PET-MAD, in a cluster expansion on structures that the potential relaxed and DFT didn't gives ScZrBi (I4/mmm) (pair: Sc Zr) a disordering temperature by a learned potential's cluster expansion of 2060 K, a share of antisites at 1000 K by a learned potential's cluster expansion of 5.2 % and an ordering energy by a learned potential's cluster expansion of 81 meV per atom.